Within r²SCAN, AgAl3Gd2 (Pmm2) is found to have a modulus of elasticity in shear of 53 GPa and a Young's modulus (Y) of 128 GPa.
Mo3O12Pr2 (C2/c) was studied in r²SCAN, where its modulus of elasticity in shear equals 32 GPa and its Young's modulus (Y) equals 83 GPa.
Within r²SCAN, CoTa2 (I4/mcm) is found to have a modulus of elasticity in shear of 83 GPa and a Young's modulus (Y) of 222 GPa.
Within r²SCAN, Au5InSi (P4/mmm) is found to have a modulus of elasticity in shear of 26 GPa and a Young's modulus (Y) of 72 GPa.
GeS2Y3 (P-3m1) was studied in r2SCAN+rVV10, where its modulus of elasticity in shear equals 55 GPa and its Young's modulus (Y) equals 134 GPa.
Within r²SCAN, B2CeOs3 (P6/mmm) is found to have a modulus of elasticity in shear of 133 GPa and a Young's modulus (Y) of 343 GPa.
Within r2SCAN+rVV10, Ba4O9Ta2 (P63/m) is found to have a modulus of elasticity in shear of 35 GPa and a Young's modulus (Y) of 92 GPa.
C6H12O8·H2O (P-1) was studied in r2SCAN+rVV10, where its modulus of elasticity in shear equals 12 GPa and its Young's modulus (Y) equals 30 GPa.
Within r2SCAN+rVV10, Ag2Li2Zn (R-3m) is found to have a modulus of elasticity in shear of 25 GPa and a Young's modulus (Y) of 67 GPa.
LiCo3Ga4 (Pmmm) was studied in r²SCAN, where its modulus of elasticity in shear equals 68 GPa and its Young's modulus (Y) equals 173 GPa.
Within LDA, C4Nb3Ti (Cmmm) is found to have a modulus of elasticity in shear of 223 GPa and a Young's modulus (Y) of 543 GPa.
CrCuO3SSr2 (P4/nmm) was studied in r2SCAN+rVV10, where its modulus of elasticity in shear equals 65 GPa and its Young's modulus (Y) equals 162 GPa.
Within r²SCAN, LaNi2P2 (I4/mmm) is found to have a modulus of elasticity in shear of 51 GPa and a Young's modulus (Y) of 130 GPa.
Within r²SCAN, Ra4SrZr5O15 (R-3m) is found to have a modulus of elasticity in shear of 98 GPa and a Young's modulus (Y) of 246 GPa.
Within r²SCAN, O12P4Sn (Pbcn) is found to have a modulus of elasticity in shear of 20 GPa and a Young's modulus (Y) of 46 GPa.
GdB2O4(OH) (P21) was studied in r²SCAN, where its modulus of elasticity in shear equals 53 GPa and its Young's modulus (Y) equals 138 GPa.
Within r²SCAN, Sr-gehlenite (Al2O7SiSr2) (Cmm2) is found to have a modulus of elasticity in shear of 55 GPa and a Young's modulus (Y) of 140 GPa.
HfSb2 (Pnnm) was studied in r²SCAN, where its modulus of elasticity in shear equals 54 GPa and its Young's modulus (Y) equals 134 GPa.
Within r²SCAN, HfMnSb2 (P-3m1) is found to have a modulus of elasticity in shear of 43 GPa and a Young's modulus (Y) of 106 GPa.
GeI4 (P21/c) was studied in r2SCAN+rVV10, where its modulus of elasticity in shear equals 5 GPa and its Young's modulus (Y) equals 13 GPa.
Within LDA, O4Sc2Zn (Fd-3m) is found to have a modulus of elasticity in shear of 81 GPa and a Young's modulus (Y) of 211 GPa.
Within r²SCAN, Y24Al7RhO48 (P1) is found to have a modulus of elasticity in shear of 65 GPa and a Young's modulus (Y) of 171 GPa.
HgTl6 (R-3) was studied in r2SCAN+rVV10, where its modulus of elasticity in shear equals 5 GPa and its Young's modulus (Y) equals 15 GPa.
Within r²SCAN, Fe2Zn5 (P4/mbm) is found to have a modulus of elasticity in shear of 54 GPa and a Young's modulus (Y) of 138 GPa.
Within PBEsol, AlAu2Ti (Fm-3m) is found to have a modulus of elasticity in shear of 27 GPa and a Young's modulus (Y) of 75 GPa.
C2Sc2W (C2/c) was studied in PBEsol, where its modulus of elasticity in shear equals 111 GPa and its Young's modulus (Y) equals 271 GPa.
Within PBEsol, Ca3Ge3Pt2 (Cmcm) is found to have a modulus of elasticity in shear of 37 GPa and a Young's modulus (Y) of 96 GPa.
AlAu2Zn (P4mm) was studied in r²SCAN, where its modulus of elasticity in shear equals 40 GPa and its Young's modulus (Y) equals 107 GPa.
Within PBEsol, α-Zr is found to have a modulus of elasticity in shear of 32 GPa and a Young's modulus (Y) of 88 GPa. Measurements on it find a shear modulus of 36.4 GPa (α, hcp) and a Young's modulus of 90 GPa.
CoS16Se16Y15 (P1) was studied in r²SCAN, where its modulus of elasticity in shear equals 23 GPa and its Young's modulus (Y) equals 59 GPa.
Al5Se8 (F-43m) was studied in r²SCAN, where its modulus of elasticity in shear equals 14 GPa and its Young's modulus (Y) equals 38 GPa.
Within r2SCAN+D4, SScSe2 (Cmcm) is found to have a modulus of elasticity in shear of 31 GPa and a Young's modulus (Y) of 79 GPa.